Within TASK, an O vacancy near the interface of monoclinic HfO2(001) on amorphous SiO2 (2.0 Å into the amorphous SiO2 from interface 1, at a site bonded to 2 Si) (remark: one site in one model; a nearby site is lower; a lower state of another sort isn't counted; the same calculation in HSE06 missed its lab check) is found to have a trap energy above the monoclinic HfO2 valence band, +2/0 transition of 3.32 eV.